DFT results

Formula & Space group & Case & Theory & Remark & Result \\
\hline
gas-phase reaction Ca(tfac)2 → Ca(tfac) + tfac & - & tfac: trifluoroacetylacetonato & r2SCAN-D4//PBE0-D3(BJ) & not checked against measurements & bond dissociation energy at 298 K (as an enthalpy) 526.7 kJ mol⁻¹ \\
copper & Fm$\bar{3}$m & (5 3 -1) surface, unreconstructed, vicinal to (110) & RPBE on rescaled PBEsol geometries & not checked against measurements & work function φ 4.17 eV \\
bare monoclinic HfO2(-111) & - & Si atom (in C4H12NSi; bonded to N and 2 C, and to O of the surface) of reacted SiMe2(NMe2)2 (split into C4H12NSi (on Hf and O) and C2H6N (on Hf)), coverage 0.76 per nm² & r2SCAN ΔSCF on r2SCAN+rVV10 geometries & not checked against measurements; other products may be lower & change in Si 2p3/2 binding energy from that of Si bonded to 2 N and 2 C in bis(dimethylamino)dimethylsilane (BDMADMS) vapour 0.84 eV; initial-state part of the Si 2p3/2 shift (relative to Si bonded to 2 N and 2 C in gaseous SiMe2(NMe2)2) 1.80 eV; final-state (screening) part of the Si 2p3/2 shift (relative to Si bonded to 2 N and 2 C in gaseous SiMe2(NMe2)2) -0.96 eV \\
wurtzite-structure AlN with 12.5% cation-site occupancy by hafnium and 4.17% charge-compensating metal-site vacancies & - & stress-free, one quasi-random Al40Hf6N48 cell & HSE06 on r2SCAN+rVV10 geometries & this method missed its lab check & calculated band gap (counting any defect levels) 4.00 eV \\
gaseous InMe3(NMe3) & - & name: trimethyl(trimethylamine)indium & binary-encounter-Bethe (BEB) theory on Hartree-Fock orbitals with an ωB97M-V threshold & not checked against measurements & total electron ionization (EI) cross-section maximum 23.9 Å²; energy of the electron-impact ionisation cross-section maximum 75 eV \\
CH$_3$CH$_2$CH$_2$CH* on Rh(111) & - & - & r2SCAN+rVV10//rev-vdW-DF2 & the same calculation in rev-vdW-DF2 missed its lab check; some starts fell apart, so it may be short-lived; the slab's lower magnetic state isn't used & energy of formation from CH$_4$(g) and H$_2$(g) 2.33 eV \\
bare Ta(110) surface & - & ordered monolayer of the phosphonic acid C6H7O3P (R-PO(OH)2 → RPO3H* + ½ H2, R = phenyl), 5.21 molecules per nm², 2 per cell & r2SCAN+rVV10 on rev-vdW-DF2 geometries & not checked against measurements; a proton has passed between the heads, so the equation gives their average form & energy change per molecule on reaction of the gas with the uncoated surface (negative if energy is released) -3.39 eV \\
MoH2Cp adsorbed on Mo(321) & - & - & rev-vdW-DF2 & - & net atoms-in-molecules (AIM) charge of the adsorbate -1.64 e; Δφ on adsorption at 1.11 nm² per adsorbate -0.39 eV; ω$_{max}$ of the adsorbate (harmonic) 3071 1/cm \\
alpha-quartz silica & - & substitutional Br impurity at the O site ($\mathrm{Br_{O}}$), net spin 0 μB at charge +1 and 1 μB at charge 0 & DD-r2SCAN & - & configuration-coordinate difference ΔQ between the q = +1 and q = 0 equilibrium geometries 5.15 amu^½ Å; largest atomic displacement between the +1 and 0 charge states 0.87 Å \\
CoSi(100) slab with one Al atom substituted at the Co site 3.0 Å below its Co/Si-terminated surface & - & - & RPBE on rescaled rev-vdW-DF2 geometries & the same calculation in rev-vdW-DF2 missed its lab check on pure metals & solute segregation energy (zero at the corresponding site 4.3 Å deep, negative where this site is more stable) -0.38 eV \\
otherwise H-passivated Si(001)-2×1 surface & - & reaction B2H6(g) → BH3* + BH3(g) (dissociative adsorption) at the two atoms of one dimer (bare Ge and bare Ge), 2.36 nm² cell & r2SCAN+rVV10 & - & ZPE correction to the adsorption energy of the unreacted adsorbed state 0.02 eV; zero-point vibrational energy (ZPVE) correction to the reaction energy between separated reactants and separated products -0.20 eV \\
interstitial O in loosely packed, low-density amorphous InGaZnO$_4$ (5.53 g/cm³) & - & at a site where it rests at charge 0 as a peroxide ion, with O bonded to Ga at 1.87 Å, Zn at 1.95 Å, and O bonded to Zn at 1.96 Å, Zn at 2.19 Å, Fermi level at the conduction band minimum, against ½O2 & HISS & a learned potential made the glass; not checked against measurements, and a related check on crystals missed; a single hole may be bound too weakly; one site in one model & ΔE$_f$ (charge -1) -0.54 eV \\
O2 adsorbed on bare β-Ga2O3(010) & - & coverage 0.73 per nm², intact & RPBE-D3//r2SCAN+rVV10 & not checked against measurements; its spin isn't that in which it was relaxed; the gap nearly closes, so it's sensitive to the cell and method; the surface is metastable, as it has a lower form & adsorption energy, negative when adsorption is favourable -0.19 eV \\
an adatom of O on free-standing monolayer 2H-WSe2 & - & - & rev-vdW-DF2 & - & thermodynamically stable charge state with the Fermi level at mid-gap 0.00 e \\
gallium nitride & - & substitutional Li impurity at the Ga site ($\mathrm{Li_{Ga}}$), in its lowest form at each charge & HSE06 & not checked against measurements & lowest eigenvalue of the elastic dipole tensor in charge state 0 (positive for lattice expansion) 2.9 eV; second-largest principal component of the elastic dipole tensor for charge state 0 (positive if the defect expands the lattice) 3.8 eV; maximum eigenvalue of the elastic dipole tensor P$_{ij}$ for q = 0 (positive = expansive) 6.9 eV \\
non-crystalline In–Ga–Zn oxide with [In]:[Ga]:[Zn] = 1:2:1 & - & Ga atom (neighbours O at 1.85, 1.96 and 1.99 Å; H at 1.55 Å; nearest metal Zn at 3.15 Å; 1.55 Å from the defect) at an O vacancy holding one H (charge +1; as H on metal; the missing O was bonded to 3 Ga; nearest metals Ga at 1.7 Å, Ga at 2.7 Å, Zn at 3.2 Å, Ga at 3.3 Å and Zn at 3.5 Å) & LAK ΔSCF on r2SCAN geometries & not checked against measurements; a learned potential made the glass; without the cell's charged background, about 0.2 eV higher per unit of positive charge & core-electron binding energy shift ΔCEBE of Ga 2p from the Ga mean in the defect-free film 0.21 eV \\
reaction Mo(CH3NCH2)* → Mo* + CH3NCH2* on Si-terminated hexagonal MoSi2(10-11) & - & - & RPBE//rev-vdW-DF2 & this method puts whole depositions too far uphill & Δ$_r$E for separately adsorbed species 0.48 eV \\
NH$_2$ dissociation to NH + H on Ru(0001) with 5.9 preadsorbed NH per nm² & - & 1.02 nm² cell & harmonic transition-state theory on optB88-vdW//rev-vdW-DF2 & the same calculation in rev-vdW-DF2 missed its lab check on clean surfaces' barriers; the layer rearranges into a lower form than its reference; counts from the reactant's rearranged layer & log10(k$_1$/s⁻¹), forward step, T = 200 °C 4.0; log10(k$_1$/s⁻¹), forward step, T = 300 °C 5.6; log10(k$_1$/s⁻¹), forward step, T = 400 °C 6.7 \\
FeH(CO)$_2$⁺ → H⁺ + Fe(CO)$_2$ in the gas phase & - & - & ωB97M-V//ωB97X-D3(BJ) & not checked against measurements; the double hybrid and the other functionals disagree; a ground state's spin is unsure; a structure keeps a stray imaginary mode & D(0 K) 8.61 eV \\
3R-MoS2 & R3m & In on Mo's site & r2SCAN+rVV10 with HSE06 band edges & this method missed its lab check on levels & zero-phonon transition energy for electron capture by the q = 0 defect 0.95 eV; Franck–Condon shift for electron capture at charge 0 0.05 eV; emission linewidth at 300 K for electron capture by the 0 charge state 0.12 eV \\
pristine Si(001)(2×1) & - & band of the bend of SiH bonded to three Si (2 modes per cell) at the reacting site after the step PH3(g) → PH2* + H* (at the two atoms of one dimer (bare Si and bare Si)), 2.4 nm² cell & PBEsol & not checked against measurements; the product may have lower forms & out-of-plane IR intensity per cell 0.1 km/mol \\
CdPd$_5$As & P4/mmm & r2SCAN structure & PBEsol & - & average Fermi velocity 6.72 ×10⁵ m/s \\
atomic O adsorbed on 4H-SiC(0001), with one OH on each top Si atom & - & coverage 1.02 per nm² & HSE06-D3//r2SCAN+rVV10 & not checked against measurements; an idealized termination; at best metastable, as a reacted form is lower in r2SCAN+rVV10 & adsorption energy, negative when adsorption is favourable -0.31 eV; adsorption energy referenced to half a gas-phase O$_2$ molecule 2.40 eV \\
amorphous ternary oxide containing gallium and zinc in a mole ratio of 2 to 1 & - & O atom (bonded to 2 Ga and 1 Zn; 3.95 Å from the defect) at interstitial H (charge +1; as a hydroxyl; nearest metals Zn at 2.2 Å, Zn at 2.4 Å, Zn at 2.5 Å, Ga at 2.7 Å and Zn at 2.9 Å) & LAK on r2SCAN geometries & such values missed their lab check; a learned potential made the glass & ¹⁷O quadrupolar coupling constant C_Q 5.31 MHz \\
L12 Al3Sc(111) / 1 atomic plane of rock-salt TiN(001) / L12 Al3Sc(111) junction & - & listed from the bottom up, matched at 3:10:3 surface cells, strained by up to 2.3%, close-packed rows parallel, the two leads aligned & RPBE & the same calculation in r2SCAN missed its lab check; an idealized interface & W$_{ad}$ (TiN/upper Al$_3$Sc) 1.24 J/m^2 \\
gaseous Hf(OSiMe3)4 & - & - & PBE0-D3(BJ) & - & Hf-O bond length (central atom to ligand) 1.929 Å; IAO partial charge of the central Hf atom 1.63 e; QTAIM charge on the central Hf 2.70 e \\
titanium nitride & Fm$\bar{3}$m & (9 -1 1) surface, unreconstructed, vicinal to (100), lowest-energy edge termination in PBEsol at midway chemical potentials, whose least coordinated atom is N with 3 neighbours, with 0.5 more N atoms per period than the crystal and its terraces would have & LDA on rescaled PBEsol geometries & not checked against measurements & work function φ 3.85 eV \\
an isolated pair of neutral Mn and W atoms & - & lowest electronic state found, head-on collision, by centre-of-mass energy & scalar-relativistic ωB97M-V & not checked against measurements & closest-approach distance at 300 eV 0.838 Å; closest-approach distance at 1000 eV 0.634 Å; closest-approach distance at 3000 eV 0.4586 Å \\
WO3 & P21/c & interstitial Na & r2SCAN & - & d$_{NN}$(Na–O) at q = +1 2.30 Å \\
dititanium nitride & P4$_2$/mnm & dissolved Pt, rich limits set by the pure elements or spontaneous vacancies, ignoring other compounds & optB86b-vdW on r2SCAN geometries & not checked against measurements & activation energy for interstitial diffusion at equilibrium under Ti-rich conditions, referenced to the most stable site 1.71 eV; activation energy for interstitial diffusion at equilibrium under N-rich conditions, referenced to the most stable site 3.45 eV \\
amorphous TiO$_2$ film surface with an areal OH density of 4.1/nm² & - & reaction O-H* + Hf(NMe2)4 → O-Hf(NMe2)3* + HNMe2 (Hf(NMe2)4 = tetrakis(dimethylamido)hafnium) at a full inhibitor layer of 3-hexyne (bound by hexyne + H* → C6H11*; 2.7 per nm²), 1.46 nm² cell, gas at 10 Pa & transition-state theory on r2SCAN+rVV10 & not checked against measurements; an unconfirmed saddle; one patch of a glass that a learned potential made; with estimated vibrations & activation energy for reaction out of the adsorbed state from the Arrhenius equation at 250 °C 0.77 eV; log10 of the frequency factor for reaction of the adsorbed molecule in s⁻¹ at 250 °C 8.7; common logarithm of the forward reaction rate coefficient (per second, from the adsorbed state) at 250 °C 1.3; decadic logarithm of the reaction probability per incident molecule at 250 °C -12.4 \\
gaseous SnH3I & - & name: trihydridoiodotin & binary-encounter-Bethe (BEB) theory on Hartree-Fock orbitals with an ωB97M-V threshold & not checked against measurements & total electron impact ionisation cross-section at 10 eV 0.257 Å²; total electron impact ionisation cross-section at 12 eV 1.26 Å²; total electron impact ionisation cross-section at 15 eV 3.32 Å²; total electron impact ionisation cross-section at 20 eV 6.17 Å²; total electron impact ionisation cross-section at 30 eV 9.34 Å²; total electron impact ionisation cross-section at 50 eV 10.9 Å² \\